Computed values

L12 NbRu₃, (311) face, 7.0 Å slab by HSE06 → density of states within about 0.2 eV of the Fermi level 0.716 states/eV per atom
ordered Ba₀.₅Sr₀.₅Cl₂ [#166], (112̄0) face, 10.0 Å slab by r²SCAN → computed band gap 5.46 eV